Formula; Symmetry; System; Functional; Remark; Result
transition state of the gas-phase silylation Ti(N(CH3)2)3Cp + SiH4 → Ti(N(CH3)2)3(SiH3) + CpH; -; singlet reaction channel; ωB97X-D3(BJ); -; "magnitude of the imaginary wavenumber 936 1/cm; d(Ti–H) of the additional bond between the reactants 2.00 angstrom; MBO of the extra Ti–H bond between the two reactants 0.22; sum of Hirshfeld charges on the atoms of the first reactant 0.14 e"
step in which adsorbed AlH(CH3)2F and adsorbed RuF4 react to give adsorbed Ru(CH3)F4 and adsorbed AlH(CH3)F on Al-terminated RuAl(100); -; -; rev-vdW-DF2; "this method missed its lab check; the barrier may be too low, as DFT didn't follow the whole path"; transition-state energy relative to the separately adsorbed reactants 1.46 eV
gas-phase ion-pair formation e⁻ + TaCpCl4 → TaCl4⁺ + Cp⁻ + e⁻; -; -; B2GP-PLYP-D3(BJ)//ωB97X-D3(BJ); not checked against measurements; thermochemical threshold Eth(0 K) 8.39 eV
CH3/fluorinated α-Al2O3(0001) (15.3 bridging F nm⁻²); -; molecular adsorption, coverage 0.73 nm⁻²; r2SCAN+rVV10; -; "minimum nonbonded C(ads)···Al(surf) distance 3.63 angstrom; largest C-H bond length change, adsorbed minus free molecule 0.001 angstrom"
reaction SiH2Cl2* → SiHCl2* + H* on Si-terminated CoSi2(111) precovered with 5.4 SiCl per nm²; -; 1.12 nm² surface supercell; RPBE//rev-vdW-DF2; not checked against measurements; reaction energy relative to isolated adsorbed species, without coadsorbate interactions 0.04 eV
gas-phase reaction Sn(NEt2)4 + H2O → Sn(NEt2)3(OH) + HNEt2; -; -; ωB97M-V//PBE0-D3(BJ); "not checked against measurements; the barrier from the reactants' complex may be much higher"; "enthalpy of activation at 298 K (one step, relative to separated reactants) 4.4 kJ/mol; single-step activation free energy from separated reactants at 298 K and 1 bar 53 kJ/mol; single-step activation free energy from separated reactants at 500 K and 1 bar 86 kJ/mol; single-step activation free energy from separated reactants at 700 K and 1 bar 119 kJ/mol"
melt-quenched amorphous InGaZnO4 (quench rate 3 K/ps); -; "Ga atom (bonded to 4 O; 3.06 Å from the defect) at interstitial H (charge -1; as a hydroxyl; nearest metals Zn at 2.5 Å, Ga at 2.7 Å, Ga at 2.8 Å, Zn at 2.8 Å and In at 2.9 Å)"; DFT (r2SCAN); "such values missed their lab check; a learned potential made the glass; metals trap two of the electrons, and in HSE06 such forms are almost never as stable as charge +1; the sign means little, as η is near 1"; "⁷¹Ga quadrupolar coupling constant C_Q -15.0 MHz; asymmetry ηQ of the quadrupole coupling tensor 0.96"
amorphous oxide with a metal composition of In:Ga:Zn = 4:2:3; -; "Ga atom (bonded to 5 O; 3.56 Å from the defect) at interstitial H (charge -1; as H on metal; nearest metals Zn at 1.6 Å, Zn at 2.0 Å, Ga at 2.5 Å, In at 3.2 Å and In at 3.2 Å)"; DFT (r2SCAN); "not checked against measurements; a learned potential made the glass; usually not the lowest form at this charge; without the cell's charged background, about 0.2 eV higher per unit of positive charge; with the core hole its sign may differ"; "initial-state Ga 1s core-level shift (CLS) from the mean Ga binding energy in the defect-free film 0.30 eV; Ga 1s binding energy shift in the initial-state approximation, relative to the same atom without the defect 0.03 eV"
amorphous HfO2 with 6.7 OH per nm²; -; "tetrakis(dimethylamido)hafnium adsorbed on a full inhibitor layer of trichloro(propyl)silane (bound by Si(nPr)Cl3 + H* → SiC3H7Cl2* + HCl; 2.5 per nm²), less one molecule per cell,, 1.19 nm² cell"; transition-state theory on rev-vdW-DF2//r2SCAN+rVV10; "not checked against measurements; one patch of a glass that a learned potential made; with estimated vibrations"; "Arrhenius E_des for intact molecular desorption at 250 °C 0.70 eV; common logarithm of k_des in s⁻¹ for the molecularly adsorbed species leaving intact at 150 °C 10.7; common logarithm of k_des in s⁻¹ for the molecularly adsorbed species leaving intact at 250 °C 12.3"
Si_Ni substitutional defect at the NiAl(110)/Ru(0001) coincidence-lattice interface; -; 1 solute per 0.93 nm², 8:15 surface unit cell match, twist angle 30°, Ru strain -0.2% and -2.2%; DFT (PBEsol); "the same calculation in r2SCAN missed its lab check; an idealized interface, with no sites tried inside the Ru; the conductor would break within itself first"; Rice-Wang ΔW_sep per solute, solute retained on the cleaved Ru surface (< 0 embrittling) 0.15 eV
gas-phase reaction SnMe3(CH2Ph) → SnMe3 + CH2Ph; -; -; a collision-limit estimate on CCSD(T)//PBE0-D3(BJ); not checked against measurements; "upper-limit estimate of log10(k∞ / s⁻¹) at T = 200 °C -8.4; upper-limit estimate of log10(k∞ / s⁻¹) at T = 300 °C -3.5; upper-limit estimate of log10(k∞ / s⁻¹) at T = 400 °C -0.1"
wurtzite Al0.83Sc0.17N containing 12.5 at.% yttrium relative to total cations; -; zero stress, one Al34Sc8Y6N48 special quasirandom structure (SQS); DFT (LDA); -; "static dielectric constant perpendicular to c at fixed strain 9.95; ε33^S (static) 13.44"
model SiOCH surface (methylated a-SiO2, 2.8 Si-CH3 and 1.4 OH per nm²) bearing O-MoF5* formed from O-H* and MoF6 with release of HF; -; reaction MoF5* + H2 → MoHF4* + HF, 1.45 nm² surface unit cell; optB88-vdW//r2SCAN+rVV10; "not checked against measurements; one patch of a glass that a learned potential made; the slab may have a lower form"; "Ea from the adsorbed state 1.71 eV; transition-state level, with the zero of energy at the separated reactants 1.56 eV; reaction energy to the adsorbed products, relative to the separated reactants 0.92 eV; reaction energy between isolated reactants and isolated products 1.44 eV; desorption energy of the gaseous by-product 0.53 eV"
the gas-phase dissociative electron attachment e⁻ + MoPhCl5 → MoPhCl4⁻ + Cl; -; -; PBE0-D3(BJ)//ωB97X-D3(BJ); not checked against measurements; thermochemical threshold Eth(0 K) -2.51 eV
amorphous ternary oxide containing gallium and zinc in a mole ratio of 5 to 1; -; "O atom (neighbours Ga at 1.78 Å (which has 3 O), Ga at 1.90 Å (5 O), Ga at 2.00 Å (5 O); 3.18 Å from the defect) at an O vacancy (charge +1; the missing O was bonded to 2 Ga and 1 Zn; nearest metals Ga at 1.9 Å, Ga at 1.9 Å, Zn at 2.6 Å, Ga at 3.1 Å and Ga at 3.3 Å)"; HSE06 on r2SCAN geometries; "not checked against measurements; a learned potential made the glass; this form is never the stable one in HSE06"; "¹⁷O isotropic hyperfine coupling constant -25.7 MHz; ¹⁷O HFC tensor principal value of least magnitude -12.9 MHz; intermediate-magnitude ¹⁷O A-tensor principal component -13.6 MHz; principal value of A(¹⁷O) with the largest magnitude -50.5 MHz"
gaseous PO2Cl⁻; -; doublet, anion of: chlorodioxophosphorus; ωB97X-D3(BJ); -; zero-point vibrational energy (ZPVE) 0.234 eV
O-site N dopant in amorphous InGaZnO (In/Ga/Zn = 3/1/1); -; O site initially coordinated by four In (2.10, 2.18, 2.23, 2.40 Å), Fermi level at the CBM, chemical potentials from ½N2 and ½O2; DD-PBE0; "a learned potential made the glass; not checked against measurements, and a related check on crystals missed; a single hole may be bound too weakly; one site in one model"; ΔEf (charge 0) 4.86 eV
IrSi(011) (Si termination, axes b < a < c) with a NO adlayer; -; 1.57 nm² surface supercell; r2SCAN+rVV10//rev-vdW-DF2; "not checked against measurements; the surface itself rearranges; may be too high, as it was run without spin"; "adsorption energy per adsorbate averaged over the adlayer, 6.4 per square nanometre, negative if bound -1.77 eV; adsorption energy per adsorbate averaged over the adlayer, 7.6 per square nanometre, negative if bound -1.60 eV"
O-site N dopant in amorphous InGaZnO (In/Ga/Zn = 2/1/1); -; O site originally coordinated by two Ga (1.86, 1.90 Å) and one In (2.05 Å), Fermi level at the CBM, referenced to ½N2 and ½O2; DFT (r2SCAN); "a learned potential made the glass; not checked against measurements, and a related check on crystals missed; a single hole may be bound too weakly; one site in one model"; ΔEf (charge 0) 4.32 eV
the gas-phase reaction Fe(PF3)5 → Fe(PF3)4 + PF3; -; -; r2SCAN-D4//PBE0-D3(BJ); this method missed its lab check; BDE at 298 K 191.1 kJ/mol
formation of SiIN(C(CH3)(NCH(CH3)2))(CH(CH3)2)* and I* from SiI2N(C(CH3)(NCH(CH3)2))(CH(CH3)2)* on the NiSi2(111) surface terminated by Si atoms; -; -; rev-vdW-DF2; this method missed its lab check; transition-state energy relative to the adsorbed reactant 0.31 eV
3C-SiC; F-43m; Fe-for-C substitution (Fe_{C}), zero net charge, vacancy-interstitial-type complex with iron off-center, concentration 1x10^20 cm^-3; r2SCAN + T-matrix and Boltzmann transport; "this method missed its lab check; may not be converged in the phonon mesh"; "kL (T = 300 K, boundary scattering length 20 nm) 26.5 W m⁻¹ K⁻¹; kL (T = 300 K, boundary scattering length 100 nm) 51.5 W m⁻¹ K⁻¹; kL (T = 300 K, boundary scattering length 1000 nm) 79.1 W m⁻¹ K⁻¹"
Ge-substituted Pca2₁ ZrO2, 6.25% of cation sites; -; (001)-oriented film at +1% epitaxial strain, biaxial, one Zr30Ge2O64 special quasirandom structure, uniform switching through the Pbcm phase, oxygen ions passing through the cation planes; DFT (PBEsol); not checked against measurements; "ferroelectric switching barrier 163.1 meV per formula unit; reaction energy of polarization switching, E_final − E_initial, without dopant rearrangement 0.3 meV per formula unit; Ps = ΔP/2 along the c axis 77.9 μC/cm²"
near-interface N vacancy in Si4O5N2/Si(001); -; 1.7 Å from interface 1 on the amorphous Si4O5N2 side, bonded to 3 Si atoms, EF at the valence-band top of Si, relative to molecular N2; DFT (r2SCAN); "one site in one model; not converged with the cell's size; not checked against measurements"; ΔEf, charge state -1 4.95 eV